Simulation summary

PBE run on chalcopyrite CuGaSe2 in I-42d, (110) surface, 10.0 Å film finished: mean nearest-neighbour (NN) spacing = 2.406 angstrom, film thickness measured between the outermost atomic centers = 8.800 angstrom, minimum atomic pair distance r_min = 2.344 angstrom